Computed values

Co2NiAl4 [I4/mmm]; r2SCAN; enthalpy of formation -0.5 eV per atom
Ca$_{5}$P$_{3}$ [C2/m, monoclinic]; r2SCAN+rVV10; enthalpy of formation -1.3 eV per atom